Calculated properties

crystal; space group; method; result
monoclinic GaAcS3; C2/m, #12; r2SCAN+rVV10; ΔHf -1.69 eV atom⁻¹
Y2Ag2SeS3; Cm; r2SCAN; "conduction-band effective mass at 13° from the c axis 0.34 m_e; me* at 13° from the (100) plane normal 0.45 m_e; conduction-band effective mass along b 0.88 m_e"